Formula; System; Functional; Remark; Final polar angle of the scattered Ar atom relative to the surface normal [degrees]; lab-frame scattering angle of reflected Ar w.r.t. its incident direction [degrees]
fluorinated m-HfO2(-111) (18.3 F nm⁻²) after 2.3 nm⁻² O → 2 F exchanges; one impact of a neutral 25 eV Ar atom, normal incidence, impact parameter 1.32 Å to F (1.0 Å above the top) and 0.56 Å to Hf (0.5 Å below the top), slab at 0 K; r2SCAN molecular dynamics; "not checked against measurements; one trajectory, not a mean"; 78; 102